With r2SCAN+U, we obtain for Co2U5O12 (P-1) (remark: the magnetic order is undecided) a net spin moment of 0.00 Bohr magnetons per atom.